DFT results

Crystal  Symmetry  Case  Functional  Remark  Result  expt.
KWSbO6  Ima2  -  r2SCAN+rVV10  -  bulk modulus 103 GPa  -
hexagonal PbHo2C  P63/mmc  -  Meep, on r2SCAN  -  wire-grid extinction ratio at 193 nm 14.1 dB; wire-grid transmittance at 193 nm 25 %  -
GeAs4Te7  P-3m1  -  vdW-DF-cx  -  density 6.48 g/cm³; energy above competing phases 0 meV/atom  -
monoclinic Al2MgO4  P21/m  -  DFT (r2SCAN)  -  magnetic moment 0.00 μB per atom  -
Sr2GaTaO6  I4/m  -  DFT (r2SCAN)  -  calculated Kane energy of the transition across the least direct gap 0.00 eV  -
rhombohedral ScHo3O6  R-3  -  hybrid DFT (HSE06)  -  highest vibration at Γ, without the longitudinal shift, in HSE06 649 cm⁻¹; strength of the strongest infrared line in HSE06 2520 km/mol per formula unit; strength per volume of all the infrared lines in HSE06 59.78 km/mol per Å³; share of the strongest infrared line in the strength of all, in HSE06 30 %; frequency of the strongest infrared line in HSE06 338 cm⁻¹  -
orthorhombic Bi2Ca  Cmcm  -  DFT (PBEsol)  -  bulk modulus 44 GPa  -
monoclinic Ti5CaSr2Ba2O15  Pm  -  r2SCAN with independent particles and HSE06's gap  -  Abbe number 22.6; spread of the onset of absorption between polarisations 0.53 eV; electronic permittivity by independent particles 4.79; limiting solar efficiency of a film 500 nm thick 0.0 %; absorption coefficient at 589 nm 0.00 per μm  -
La2WN3  C2/c  temperature: 300  DFT (r2SCAN)  -  share of the heat-carrying phonons' scattering that is by four-phonon collisions at 300 K by the Boltzmann equation in r2SCAN 2.6 %; free path beyond which half of the heat is carried at 300 K by the Boltzmann equation in r2SCAN 68.4 nm  -
hexagonal LiKS  P63/mmc  (10-11)-oriented surface  DFT (r2SCAN)  -  surface energy 0.44 J/m²  -
monoclinic GeTe2O6  P21/c  -  DD-r2SCANH with spin-orbit coupling  -  excess of the least direct gap over the band gap by DD-r2SCANH 0.06 eV  -
tetragonal Ga4AuNi  P4/mmm  (101)-oriented surface, treated as non-magnetic  DFT (r2SCAN)  -  work function 4.45 eV  -
tetragonal GaNi7As2  I4/mmm  -  DFT (r2SCAN)  -  bulk modulus 181 GPa  -
cubic TaGe  P213  (210)-oriented surface  DFT (r2SCAN)  -  work function 4.57 eV  -
monoclinic AuRhLa2  P21/m  -  DFT (r2SCAN)  -  density 9.23 g/cm³; energy above competing phases 4 meV/atom; cohesive energy 5.03 eV/atom; states at Fermi level 0.70 per eV per atom  -
orthorhombic Tm2Te3  Fddd  -  DFT (r2SCAN)  4f moments left out  magnetic moment 0.00 μB per atom  -
ScMoGe  P-62m  -  DFT (r2SCAN)  the magnetic order is undecided  largest atomic moment 0.65 μB; magnetisation 0.17 T; size of the spin polarisation at Fermi level 20 %; lead of parallel spins over the best other order 3 meV per magnetic atom  -
ilmenite-type NbNaO3  R-3  -  rev-vdW-DF2  -  formation energy -2.66 eV per atom  NbNaO3 (Pbcm): formation enthalpy -1315.9 kJ/mol (298 K)
PbY2O2  I4/mmm  -  r2SCAN+rVV10  -  shear modulus 36 GPa; Young's modulus 91 GPa  -
Fe3GaGe2  P6/mmm  wavelength: 413, thickness: 10  DFT (r2SCAN)  -  least plasma energy over polarisations 2.40 eV; ratio of the second-greatest to the greatest of the three principal plasma energies 0.83; reflectance at 413 nm 47 %; plasmonic quality −ε1/ε2 at 413 nm 0.00; lightness L* 78; redness a* -1  -
rhombohedral In2Sc2N  R-3m  -  DFT (r2SCAN)  -  formation energy -1.05 eV per atom  -
tetragonal WCaSr2O6  -  (112)-oriented surface  DFT (r2SCAN)  -  surface energy 1.20 J/m²  -
HfS5  Cmcm  -  HSE06 with spin-orbit coupling  -  topological band gap by HSE06 0.00 eV  -
monoclinic InHgCuTe3  Cm  -  Boltzmann equation in r2SCAN  without scattering by electrons  ratio of the best direction's lattice thermal conductivity to the worst's at 300 K by the Boltzmann equation in r2SCAN 1.37; lattice thermal conductivity in its worst direction at 300 K by the Boltzmann equation in r2SCAN 1.42 W/(m K); mean lattice thermal conductivity in r2SCAN at 300 K 1.69 W/(m K)  -
tetragonal CrO5P  P4/n  -  Meep, on r2SCAN+rVV10 with the gap of HSE06  -  wire-grid extinction ratio at 365 nm 1.1 dB; wire-grid transmittance at 365 nm 94 %  -
SrAl4O7  C2/c  -  hybrid DFT (HSE06)  -  calculated least direct gap 5.59 eV; calculated band gap with spin-orbit coupling 5.59 eV  SrAl4O7 (C2/c): optical gap 5.11 eV (powder, doped with 15% Dy3+, combustion synthesis, UV absorption)
Ag3BO3  R-3c  (01-12) surface  r2SCAN+rVV10  -  surface energy 0.63 J/m²  -
triclinic ZrHf7O16  P1  -  Boltzmann equation in r2SCAN  -  share of the lattice thermal conductivity that is tunnelling between modes at 300 K by the Boltzmann equation in r2SCAN 6.85 %; ratio of the best direction's lattice thermal conductivity to the worst's at 300 K by the Boltzmann equation in r2SCAN 1.22; lattice thermal conductivity in r2SCAN at 300 K in the worst direction 8.20 W/(m K); mean width of the phonons, as a share of their frequency, at 300 K by the Boltzmann equation in r2SCAN 1.73 %; mean lattice thermal conductivity at 300 K by the Boltzmann equation in r2SCAN 9.13 W/(m K)  -
hexagonal Ti3GeC2  P63/mmc  -  DFT (r2SCAN)  -  bulk modulus 188 GPa  bulk modulus 169 GPa (sound velocities)
trigonal Pr2CF2  P-3m1  -  r2SCAN+rVV10  -  bulk modulus 114 GPa  -
orthorhombic antiperovskite Sr3SiO  -  (001)-oriented surface  DFT (r2SCAN)  -  surface energy 0.68 J/m²  -
tetragonal Ni2SmSb2  P4/nmm  -  DFT (r2SCAN)  -  volume 19.5 Å³ per atom  -